Calculated properties

compound & symmetry & system & theory & remark & average volume per atom [Å^3/atom] \\
\hline
Cr3FeCo4 & Fmm2 & - & MEAM (force field) & - & 11 \\
NiAg₂Cu₂Ir₂ & P1 & P1-type order, 46% pairs of dissimilar atoms & PBEsol & - & 14 \\
ordered Ge₀.₉Si₀.₁ & I4̄ & - & PET-OMAD-S (machine-learned potential) & - & 22 \\
MnHgSSe & P3m1 & - & PBEsol & not the ground state & 25 \\